According to r2SCAN meta-GGA, the (02-21) facet of boron subarsenide (B6As) (remark: may be polar) has a specific surface energy of 2.7 J/m².

According to HSE06 hybrid DFT, Ba2CaP2 (Cmc21) has a volume of 34 A^3/atom.

At the r2SCAN meta-GGA level, V2OF5 (#1) shows a largest local moment of 1.33 μB, a μ0M of 0.35 T and an energy gain of the FM state over the most stable alternative spin configuration of 4 meV per magnetic atom.

At the r2SCAN+rVV10 level, Bi2Th3As (#164) shows a compression modulus of 86 GPa.